Formula; Method; Remark; ΔE of reaction with adsorbates at infinite separation [eV]
BO* → B* + O* on Ru(0001); optB88-vdW//rev-vdW-DF2; not checked against measurements; 0.42
bond scission of adsorbed MoHCl4 that gives MoCl4* and H* on molybdenum (110); RPBE//rev-vdW-DF2; this method puts whole depositions too far uphill; -1.22